First-principles data

We ran r2SCAN meta-GGA on the N–H complex (N_i–H_i) in monoclinic hafnium oxide (total magnetic moment 0 μB for q = 0 and 1 μB for q = -1) (remark: one charge is never the lowest (negative U); the host also self-traps holes; such energies were too low in their lab check) and found that its vertical luminescence energy for valence-band hole capture, initial defect charge -1 is 0.39 eV.

When Rh replacing Ga in IGZO (P2/m) (cation-ordered structure, total magnetic moment 0 μB for q = +2 and 1 μB for q = +1) is calculated with DD-r²SCAN (remark: a lower electronic state was found; such values missed their lab check), the vertical PL energy, conduction band electron captured by the defect at q = +2 is 1.81 eV and the E_opt (vertical), hole photoionization to the valence band from charge +2 is 2.27 eV.